Simulation summary

With HSE06+SOC, we obtain for conduction-band electrons in Cs₂SiSe₄ (C2/m, #12) a thermopower S with 1e+18 carriers/cm³ at room temperature of -586 μV/K, a thermopower S with 1e+19 carriers/cm³ at room temperature of -388 μV/K, a thermopower S with 1e+20 carriers/cm³ at room temperature of -194 μV/K and a thermopower S with 1e+21 carriers/cm³ at room temperature of -37 μV/K.

With r2SCAN+SOC, we obtain for conduction-band electrons in In₂AlAsSe₃ (Cm, #8) a thermopower S with 1e+18 carriers/cm³ at room temperature of -256 μV/K, a thermopower S with 1e+19 carriers/cm³ at room temperature of -96 μV/K and a thermopower S with 1e+20 carriers/cm³ at room temperature of -30 μV/K.

Calculations on free holes in wurtzite-kesterite copper zinc silicon sulfide with HSE06+SOC yield a thermopower S with 1e+18 carriers/cm³ at room temperature of 594 μV/K, a thermopower S with 1e+19 carriers/cm³ at room temperature of 398 μV/K, a thermopower S with 1e+20 carriers/cm³ at room temperature of 213 μV/K and a thermopower S with 1e+21 carriers/cm³ at room temperature of 76 μV/K.

With HSE06+SOC, we obtain for conduction-band electrons in Bi₂AsS₂ (C2/m, #12) a thermopower S with 1e+18 carriers/cm³ at room temperature of -171 μV/K, a thermopower S with 1e+19 carriers/cm³ at room temperature of -227 μV/K, a thermopower S with 1e+20 carriers/cm³ at room temperature of -86 μV/K and a thermopower S with 1e+21 carriers/cm³ at room temperature of -27 μV/K.

With HSE06+SOC, we obtain for free holes in barium monogermanide (BaGe) (Cmcm, #63) a thermopower S with 1e+18 carriers/cm³ at room temperature of -7 μV/K, a thermopower S with 1e+19 carriers/cm³ at room temperature of -7 μV/K, a thermopower S with 1e+20 carriers/cm³ at room temperature of -5 μV/K and a thermopower S with 1e+21 carriers/cm³ at room temperature of 8 μV/K.

Calculations on conduction-band electrons in ZnSnSbAs (R3m, #160) with HSE06+SOC yield a thermopower S with 1e+18 carriers/cm³ at room temperature of -393 μV/K, a thermopower S with 1e+19 carriers/cm³ at room temperature of -205 μV/K and a thermopower S with 1e+20 carriers/cm³ at room temperature of -67 μV/K.

With HSE06+SOC, we obtain for conduction-band electrons in Y₂CH₂ (P3̄m1, #164) a thermopower S with 1e+18 carriers/cm³ at room temperature of -32 μV/K, a thermopower S with 1e+19 carriers/cm³ at room temperature of -35 μV/K, a thermopower S with 1e+20 carriers/cm³ at room temperature of -47 μV/K and a thermopower S with 1e+21 carriers/cm³ at room temperature of -39 μV/K.

With HSE06+SOC, we obtain for electrons in Zn4Se3S (P-43m) a thermopower S with 1e+18 carriers/cm³ at room temperature of -254 μV/K, a thermopower S with 1e+19 carriers/cm³ at room temperature of -94 μV/K and a thermopower S with 1e+20 carriers/cm³ at room temperature of -24 μV/K.

Calculations on conduction-band electrons in red lead (Pb₃O₄) (Pbam, #55) with HSE06+SOC yield a thermopower S with 1e+18 carriers/cm³ at room temperature of -465 μV/K, a thermopower S with 1e+19 carriers/cm³ at room temperature of -270 μV/K, a thermopower S with 1e+20 carriers/cm³ at room temperature of -105 μV/K and a thermopower S with 1e+21 carriers/cm³ at room temperature of -29 μV/K.

Calculations on electrons in BaH2 (Pnma) with HSE06+SOC yield a thermopower S with 1e+18 carriers/cm³ at room temperature of -553 μV/K, a thermopower S with 1e+19 carriers/cm³ at room temperature of -356 μV/K, a thermopower S with 1e+20 carriers/cm³ at room temperature of -171 μV/K and a thermopower S with 1e+21 carriers/cm³ at room temperature of -50 μV/K.

With r2SCAN+SOC, we obtain for holes in Ba4BiPO (I4mm) (remark: The undoped crystal's own electrons and holes change the coefficient by 10 μV/K or more up to 10¹⁸ per cm³ at 600 K and up to 10¹⁹ at 900 K, and the second set's often at heavier doping and lower temperature too. Those values hang on the gap, and on giving electrons and holes the same relaxation time. r2SCAN usually makes a gap too narrow. HSE06 gives these bands a gap of 0.69 eV) a thermopower S with 1e+18 carriers/cm³ at room temperature of 366 μV/K, a thermopower S with 1e+19 carriers/cm³ at room temperature of 183 μV/K, a thermopower S with 1e+20 carriers/cm³ at room temperature of 65 μV/K and a thermopower S with 1e+21 carriers/cm³ at room temperature of 15 μV/K.

Calculations on free holes in wolframite-type magnesium molybdate (P2/c, #13) with r2SCAN+SOC yield a thermopower S with 1e+18 carriers/cm³ at room temperature of 731 μV/K, a thermopower S with 1e+19 carriers/cm³ at room temperature of 533 μV/K, a thermopower S with 1e+20 carriers/cm³ at room temperature of 339 μV/K and a thermopower S with 1e+21 carriers/cm³ at room temperature of 160 μV/K.

With r2SCAN+SOC, we obtain for free holes in C₆H₆AgClN₄O₄ (P1̄, #2) a thermopower S with 1e+18 carriers/cm³ at room temperature of 710 μV/K, a thermopower S with 1e+19 carriers/cm³ at room temperature of 512 μV/K, a thermopower S with 1e+20 carriers/cm³ at room temperature of 314 μV/K and a thermopower S with 1e+21 carriers/cm³ at room temperature of 122 μV/K.

With hybrid DFT (HSE06), we obtain for conduction-band electrons in thulium aluminum borate (TmAl₃(BO₃)₄) (R32, #155) a thermopower S with 1e+18 carriers/cm³ at room temperature of -659 μV/K, a thermopower S with 1e+19 carriers/cm³ at room temperature of -462 μV/K, a thermopower S with 1e+20 carriers/cm³ at room temperature of -268 μV/K and a thermopower S with 1e+21 carriers/cm³ at room temperature of -102 μV/K.

Calculations on conduction-band electrons in ZnSb₂ (P2₁/c, #14) with r2SCAN+SOC (remark: The undoped crystal's own electrons and holes change the coefficient by 10 μV/K or more up to 10¹⁸ per cm³ at 600 K and up to 10¹⁹ at 900 K, and the second set's often at heavier doping and lower temperature too. Those values hang on the gap, and on giving electrons and holes the same relaxation time. r2SCAN usually makes a gap too narrow. HSE06 gives these bands a gap of 0.80 eV) yield a thermopower S with 1e+18 carriers/cm³ at room temperature of -382 μV/K, a thermopower S with 1e+19 carriers/cm³ at room temperature of -223 μV/K, a thermopower S with 1e+20 carriers/cm³ at room temperature of -109 μV/K and a thermopower S with 1e+21 carriers/cm³ at room temperature of -29 μV/K.

Calculations on free holes in Hf₂Ni₂GaBi (I4̄2d, #122) with HSE06+SOC yield a thermopower S with 1e+18 carriers/cm³ at room temperature of 560 μV/K, a thermopower S with 1e+19 carriers/cm³ at room temperature of 366 μV/K, a thermopower S with 1e+20 carriers/cm³ at room temperature of 193 μV/K and a thermopower S with 1e+21 carriers/cm³ at room temperature of 57 μV/K.